Calculated properties

Crystal, Space group, Theory, Result, experiment
scheelite-type calcium tungstate, -, PBEsol, formation energy from the elements -2.70 eV atom⁻¹, formation enthalpy = -387 kcal/mol (298 K)
niobium monoselenide, P6₃/mmc, HSE06, formation energy from the elements -0.69 eV atom⁻¹, -
barium hexafluoropalladate, Fm3̄m, HSE06, bulk modulus 42 GPa, -
barium tetrafluorostannate, Amm2, PBEsol, static dielectric constant κ 11.1, -